formula, case, method, remark, reactive adsorption energy E_ads vs. gas-phase adsorbate (more negative = stronger binding) [eV]
SiHMe3 adsorbed on bare β-Si3N4(0001), "coverage 0.67 per nm², reacted: split into SiC2H7 (on N and Si) and CH3 (on Si), 1 Si-C bond opened", HSE06-D3//r2SCAN+rVV10, "not checked against measurements; the surface is metastable, as it has a lower form; other products may be lower", -4.59
"InMe3 adsorbed on bare tetragonal SrTiO3(001), TiO2-ended", "coverage 0.83 per nm², reacted: split into InCH3 (on O) and 2 × CH3 (on Ti), 2 In-C bonds opened", r2SCAN+rVV10, not checked against measurements; the real surface's reconstruction is left out, -1.92
Cl2 on unpassivated GaAs(110), "coverage 0.74 per nm², reacted: split into Cl (on As) and Cl (on Ga), 1 Cl-Cl bond opened", rev-vdW-DF2//r2SCAN+rVV10, the same calculation in r2SCAN+rVV10 missed its lab check; other products may be lower, -3.11
ZrCl4 on Si(111) terminated by one F atom per surface Si atom, "coverage 0.87 per nm², reacted: split into ZrFCl3 (with F from the surface, on F) and Cl (on Si), 1 Zr-Cl bond opened", ωB97M-V//r2SCAN+rVV10, not checked against measurements; an idealized termination; other products may be lower, -0.62
MoF6 on hydroxylated β-Ga2O3(010) with 5.8 μ1-OH and 5.8 bridging OH per nm², "coverage 0.73 per nm², reacted: split into MoOF5 (with O from the surface, on Ga) and F (on Ga), 1 Mo-F bond opened", rev-vdW-DF2//r2SCAN+rVV10, not checked against measurements; other products may be lower, -1.18
α-cristobalite SiO2(101) with 4.9 Si-H per nm² and adsorbed O3, "coverage 0.61 per nm², reacted: split into OH (with H from the surface, on Si) and O2H (with H from the surface, on Si), 1 O-O bond opened", ωB97M-V//r2SCAN+rVV10, not checked against measurements; other products may be lower, -8.33
ClF3 on the (111) face of fluorinated bixbyite Y2O3 with 3.1 bridging F/nm², "coverage 0.52 per nm², reacted: split into F2Cl (on Y) and F (on Y), 1 Cl-F bond opened", HSE06-D3//r2SCAN+rVV10, not checked against measurements; other products may be lower, -4.31
SiHMe3 adsorbed on bare rutile TiO2(110), "coverage 0.87 per nm², reacted: split into SiC3H9 (on O) and OH (with O from the surface, unbound), 1 Si-H bond opened", r2SCAN+rVV10, "not checked against measurements; electrons probably enter the slab's conduction band, so it's sensitive to the cell and method; depends on the slab's thickness; other products may be lower", -1.07